ωB97X-D3(BJ) predicts that the homogeneous gas-phase addition reaction MoO<sub>2</sub>(acac)2 + HCHO → Mo(HCOO)(acac)2(OH) (acac: acetylacetonate) has a molar reaction entropy Δ<sub>r</sub>S at T = 298 K and p = 1 bar of -149.6 J/(mol K) and a ΔZPE_rxn of 11.7 kJ/mol.
ωB97X-D3(BJ) predicts that the gas-phase reaction TiH(CH<sub>3</sub>)Cl<sub>2</sub> + H<sub>2</sub> → TiH<sub>2</sub>(CH<sub>3</sub>)Cl + HCl has a molar reaction entropy Δ<sub>r</sub>S at T = 298 K and p = 1 bar of 28.4 J/(mol K) and a ΔZPE_rxn of 1.6 kJ/mol.
ωB97X-D3(BJ) gives the gas-phase reaction TaF<sub>5</sub> + CH<sub>3</sub>SH → Ta(CH<sub>3</sub>S)F<sub>4</sub> + HF a molar reaction entropy Δ<sub>r</sub>S at T = 298 K and p = 1 bar of -11.8 J/(mol K) and a ΔZPE_rxn of 0.8 kJ/mol.
ωB97X-D3(BJ) predicts that the gas-phase protolysis Nb((CH3)3CN)(N(CH3)2)3 + HI → Nb((CH3)3CN)(N(CH3)2)2I + HN(CH3)2 has a molar reaction entropy Δ<sub>r</sub>S at T = 298 K and p = 1 bar of 31.8 J/(mol K) and a ΔZPE_rxn of 17.0 kJ/mol.
ωB97X-D3(BJ) predicts that the gas-phase reaction SiBr<sub>3</sub>Cl + HCl → SiBr<sub>2</sub>Cl<sub>2</sub> + HBr has a molar reaction entropy Δ<sub>r</sub>S at T = 298 K and p = 1 bar of 4.7 J/(mol K) and a ΔZPE_rxn of -0.4 kJ/mol.
ωB97X-D3(BJ) gives the gas-phase protolysis SiH(N(CH3)2)3 + CH3OH → SiH(N(CH3)2)2(OCH3) + HN(CH3)2 a molar reaction entropy Δ<sub>r</sub>S at T = 298 K and p = 1 bar of 11.7 J/(mol K) and a ΔZPE_rxn of 4.8 kJ/mol.
ωB97X-D3(BJ) predicts that the gas-phase addition Mo((CH3)3CN)2Cl2 + SiH4 → MoH(SiH3NC(CH3)3)((CH3)3CN)Cl2 has a molar reaction entropy Δ<sub>r</sub>S at T = 298 K and p = 1 bar of -157.2 J/(mol K) and a ΔZPE_rxn of 11.6 kJ/mol.
ωB97X-D3(BJ) predicts that the gas-phase protolysis NbH3Cp2 + CH3OH → NbH3(CH3O)Cp + CpH has a molar reaction entropy Δ<sub>r</sub>S at T = 298 K and p = 1 bar of 42.5 J/(mol K) and a ΔZPE_rxn of -7.7 kJ/mol.
ωB97X-D3(BJ) gives the gas-phase insertion MoBr4 + SiF2 → Mo(SiBrF2)Br3 a molar reaction entropy Δ<sub>r</sub>S at T = 298 K and p = 1 bar of -158.6 J/(mol K) and a ΔZPE_rxn of 7.5 kJ/mol.
ωB97X-D3(BJ) predicts that the gas-phase insertion WH2Cp2 + SiF2 → WH(SiHF2)Cp2 has a molar reaction entropy Δ<sub>r</sub>S at T = 298 K and p = 1 bar of -170.1 J/(mol K) and a ΔZPE_rxn of 10.4 kJ/mol.
ωB97X-D3(BJ) gives the vapor-phase ligand metathesis of Ru(CH<sub>3</sub>)<sub>2</sub>Cl<sub>2</sub> with Al(CH<sub>3</sub>)<sub>3</sub> giving Ru(CH<sub>3</sub>)<sub>3</sub>Cl and Al(CH<sub>3</sub>)<sub>2</sub>Cl a molar reaction entropy Δ<sub>r</sub>S at T = 298 K and p = 1 bar of -19.8 J/(mol K) and a ΔZPE_rxn of 1.2 kJ/mol.
ωB97X-D3(BJ) gives the gas-phase abstraction Rh(EtCp)(chd) + OH → Rh(cyclo[CH2CHCHCHCHCH])(EtCp) + H2O (chd: 1,3-cyclohexadiene) a molar reaction entropy Δ<sub>r</sub>S at T = 298 K and p = 1 bar of 17.0 J/(mol K) and a ΔZPE_rxn of -1.8 kJ/mol.
ωB97X-D3(BJ) predicts that the gas-phase protolysis Ti(N(CH3)2)2Cl2 + HCOOH → Ti(N(CH3)2)2(HCOO)Cl + HCl has a molar reaction entropy Δ<sub>r</sub>S at T = 298 K and p = 1 bar of -38.5 J/(mol K) and a ΔZPE_rxn of -10.1 kJ/mol.
ωB97X-D3(BJ) gives the gas-phase reaction GeH(OH)<sub>3</sub> + H<sub>2</sub>O → Ge(OH)<sub>4</sub> + H<sub>2</sub> a molar reaction entropy Δ<sub>r</sub>S at T = 298 K and p = 1 bar of -45.2 J/(mol K) and a ΔZPE_rxn of -13.0 kJ/mol.
ωB97X-D3(BJ) gives the gas-phase abstraction Rh(EtCp)(CO)2 + Br → Rh(cyclo[C(CHCH3)CHCHCHCH])(CO)2 + HBr a molar reaction entropy Δ<sub>r</sub>S at T = 298 K and p = 1 bar of 33.7 J/(mol K) and a ΔZPE_rxn of -21.8 kJ/mol.
ωB97X-D3(BJ) gives the gas-phase reaction Al(CH3CH(CH3)O)(CH3)2 + SiCl(OSiH3)3 → Al(CH3CH(CH3)O)(CH3)Cl + Si(CH3)(OSiH3)3 (second reactant: a molecular model of a chloride; surface modeled: silica) (remark: the pair has a much lower bound form, so the molecule may stay on the site instead) a molar reaction entropy Δ<sub>r</sub>S at T = 298 K and p = 1 bar of -38.4 J/(mol K) and a ΔZPE_rxn of 6.2 kJ/mol.
ωB97X-D3(BJ) gives the gas-phase ligand exchange NbH3Cp2 + Zn(C2H5)2 → NbH2(C2H5)Cp2 + ZnH(C2H5) a molar reaction entropy Δ<sub>r</sub>S at T = 298 K and p = 1 bar of -19.7 J/(mol K) and a ΔZPE_rxn of 1.2 kJ/mol.
PBE0-D3(BJ) predicts that the gas-phase reaction Zr(OMe)4(NMe3) → Zr(OMe)4 + NMe3 (remark: not checked against measurements) has a ΔS of reaction at T = 298 K and p = 1 bar of 154 J/(mol K).
ωB97X-D3(BJ) predicts that the gas-phase ligand exchange SnH2(CH3)2 + BH3 → SnH3(CH3) + BH2CH3 has a molar reaction entropy Δ<sub>r</sub>S at T = 298 K and p = 1 bar of 13.4 J/(mol K) and a ΔZPE_rxn of 0.3 kJ/mol.